Calculated properties

1. BiNaSeTe (space group R3m, #160): r2SCAN+rVV10 ΔHf -0.75 eV atom⁻¹
2. RbKBaCu (space group P-3m1): r²SCAN elastic shear modulus 3 GPa, E 7 GPa
3. ZnCoRhO4 (space group P4122), temperature: 300: HSE06 lattice thermal conductivity along the c axis at 300 K (BTE, HSE06) 50.28 W m-1 K-1
4. AsCsGa₂NaSb₇ (space group Pmn2₁, #31): r2SCAN+rVV10 net magnetization 0.00 μB per atom
5. Bi₂O₁₂Sr₂Ti₃Zn (space group R3, #146): HSE06 calculated bandgap energy 4.34 eV
6. C₃Sc₄ (space group I4̄3d, #220): HSE06 maximum directional lattice thermal conductivity κ_lat at T = 300 K (BTE with HSE06 force constants) 11.79 W m-1 K-1
7. Al₆Ba₃O₁₆Si₂ (space group C2, #5): GGA-PBEsol bulk elastic modulus 72 GPa
8. Mo₂Tc (space group P3̄m1, #164): r²SCAN r2SCAN square-wire resistivity ρ (w = 8 nm, T = 300 K) 30.5 μΩ-cm
9. BiKSeTe (space group R3m, #160): HSE06 calculated Eg^dir 1.97 eV
10. MgP₂SrZn (space group P3m1, #156): r2SCAN+rVV10 average volume per atom 21.6 Å^3/atom
11. C₄V₅ (space group I4/m, #87): GGA-PBEsol net magnetization 0.00 μB per atom
12. C₂Mo₂N₄NbTa₃ (space group P3m1, #156): r²SCAN average volume per atom 10.7 Å^3/atom
13. LiRhSnZr (space group F4̄3m, #216): r2SCAN+rVV10 elastic shear modulus 74 GPa, E 189 GPa
14. Cs₂Pd₃Te₄ (space group Fmmm, #69): HSE06 average volume per atom 35.2 Å^3/atom
15. AsP₃Sn₂Zn₂ (space group C2, #5): r²SCAN highest principal lattice thermal conductivity (LTC) at 300 K from an r2SCAN phonon BTE calculation 27.05 W m-1 K-1
16. B₃Ga₃O₁₃Zn₄ (space group P4̄3n, #218): r²SCAN ΔHf -2.06 eV atom⁻¹
17. RuSTe (space group P2₁3, #198): r2SCAN+rVV10 elastic shear modulus 100 GPa, E 244 GPa
18. Hg₃O₁₂SrTi₄ (space group Im3̄, #204): HSEsol calculated Eg^dir 3.02 eV, crystallographic density Dx 8.03 g/cm3, E_hull (compound itself excluded from the hull) 42 meV per atom
19. TaNbO2 (space group R-3m): r2SCAN, with independent particles 248 nm k value of the film 1.36, refractive index n of the film at 248 nm 1.83
20. CsO₆Sc₂Ta (space group R3̄, #148): r²SCAN ΔHf -3.30 eV atom⁻¹
21. ScTa2S6 (space group P-31m): r2SCAN+rVV10 average volume per atom 20.5 Å^3/atom
22. wurtzite cadmium selenide: r²SCAN bulk elastic modulus 51 GPa [measured: bulk modulus 53 GPa]
23. CuOPd₂Ti₃ (space group Fd3̄m, #227): r²SCAN crystallographic density Dx 7.75 g/cm3, E_hull (compound itself excluded from the hull) 75 meV per atom, energy of cohesion 5.23 eV atom⁻¹, DOS at the Fermi level 0.75 per eV per atom
24. As₄Gd₂SrTh (121) (space group P2/c, #13): r²SCAN ionization potential (IP) 3.98 eV
25. OsTa₃ (100) (space group Pm3̄n, #223): r²SCAN E_surf 3.17 J m⁻²
26. Ge₅P₂Zn (space group P4̄m2, #115): r²SCAN net magnetization 0.00 μB per atom
27. germanium arsenide (space group Fm3̄m, #225): r²SCAN bulk elastic modulus 84 GPa
28. 3C-silicon carbide (space group F4̄3m, #216), temperature: 300, grain: 20: r2SCAN+rVV10 κL along c at 300 K (r2SCAN-BTE) 501.17 W m-1 K-1 [measured: thermal conductivity 490 W/(m K) (β (3C), single crystal, 300 K)]
29. LiNi2Al4 (space group R-3m), wavelength: 800, thickness: 10: PBEsol, for the best-conducting or the mean polarisation lowest plasmon energy ħω_p (highest-conductivity or averaged polarization) 1.92 eV
30. Al₂O₄RbTl (space group Pbca, #61): HSE06 calculated Eg^dir 3.98 eV
31. B₆O₁₂Te (space group Pnnm, #58): HSE06 ΔHf -2.03 eV atom⁻¹
32. Ag2MgSnTe4 (space group I-4), temperature: 300, bands: hse06, carriers: holes, doping: 19: strained cells' stresses (r2SCAN) input longitudinal modulus for the AMSET calculation 57 GPa